Within PET-OMAD-S (machine-learned potential), rhombohedral Zr5Al2C3 [R-3m, #166] is found to have a formation energy from the elements of -0.77 eV atom⁻¹. Within DFT (r2SCAN), orthorhombic AlTaO4 [Cmmm, #65] is found to have a formation energy from the elements of -3.19 eV atom⁻¹. rhombohedral Mg2TiSiO6 [R-3, #148] (R-3 site ordering, fraction of unlike pairs = 0%) was studied in SevenNet-0 (machine-learned potential), where its formation energy from the elements equals -2.83 eV atom⁻¹. cubic CsKTe [F-43m, #216] was studied in r2SCAN+D4, where its formation energy from the elements equals -1.17 eV atom⁻¹. Within DFT-PBEsol, tetragonal Ti4IrNi3 [P4/mmm, #123] is found to have a formation energy from the elements of -0.50 eV atom⁻¹. Within PBE+D3(BJ), trigonal W2Re2Se7Te [P3m1, #156] is found to have a formation energy from the elements of -0.25 eV atom⁻¹. Within PET-OMat-S (machine-learned potential), HfNbC2 [Fmmm] is found to have a formation energy from the elements of -0.79 eV atom⁻¹. Within DFT-PBEsol, tetragonal YInGeMoS8 [I-4m2, #119] is found to have a formation energy from the elements of -0.59 eV atom⁻¹. As measured, AgCl (Fm-3m) has a formation enthalpy of -127 kJ/mol (298.15 K). Within r2SCAN+D3(BJ), rock-salt AgCl [Fm-3m, #225] is found to have a formation energy from the elements of -0.64 eV atom⁻¹. Fe2PtNi [P2/m] was studied in DFT-PBE (remark: doubtful: it includes the strain energy of another functional's geometry), where its formation energy from the elements equals -0.07 eV atom⁻¹. Within DFT-PBE, hexagonal PtSTe [P-6m2, #187] (remark: doubtful: it includes the strain energy of another functional's geometry) is found to have a formation energy from the elements of 0.11 eV atom⁻¹. Within r2SCAN+D3(BJ)-ATM, InGa3TeSe3 [P3m1] is found to have a formation energy from the elements of -0.58 eV atom⁻¹. Within PET-OMAD-S (machine-learned potential), monoclinic InGa4BN6 [Cm, #8] is found to have a formation energy from the elements of -0.43 eV atom⁻¹. orthorhombic LiZr2NiIn [Cmmm, #65] was studied in PET-OMat-S (machine-learned potential), where its formation energy from the elements equals -0.21 eV atom⁻¹. Within PW91, tetragonal HfPbGe2 [P-4m2, #115] (remark: doubtful: it includes the strain energy of another functional's geometry) is found to have a formation energy from the elements of 0.38 eV atom⁻¹. Within DFT (r2SCAN), NbMo [P2/m] is found to have a formation energy from the elements of -0.07 eV atom⁻¹.